Crystal	Theory	Result
pathway for AlH insertion into the H3Si-SH bond	CCSD(T) (Psi4, basis: cc-pV(T+d)Z)	BE of the complex 21.05 kJ/mol
the insertion of CF2 into H3Si-OH	CCSD(T) at the basis limit	BE of the complex 6.04 kJ/mol; E(TS) − E(separated reactants) for insertion 52.66 kJ/mol; E(products) − E(reactants) -122.87 kJ/mol
pathway for AlH insertion into the H3Si-OH bond	ωB97M-V (PySCF)	BE of the complex 44.31 kJ/mol
the insertion of AlCl into H3SiH2Si-Br	r2SCAN (PySCF)	BE of the complex 11.41 kJ/mol
pathway for Si(OH)2 insertion into the H3Si-OH bond	ωB97M-V (PySCF)	BE of the complex 14.53 kJ/mol; E(TS) − E(separated reactants) for insertion 35.91 kJ/mol; E(products) − E(reactants) -137.48 kJ/mol
pathway for AlH insertion into the H3CH2Si-SH bond	CCSD(T) (Psi4, basis: cc-pV(T+d)Z)	BE of the complex 24.18 kJ/mol
the insertion of Ga(OH) into H3Si-Cl	MP2 (PySCF)	BE of the complex 12.98 kJ/mol
the insertion of SiHCl into Cl2HSi-Cl	MP2 (PySCF)	BE of the complex 19.60 kJ/mol
AlBr insertion into H3Si-Cl	CCSD(T) at the basis limit	BE of the complex 12.23 kJ/mol; E(TS) − E(separated reactants) for insertion 71.35 kJ/mol; E(products) − E(reactants) -136.78 kJ/mol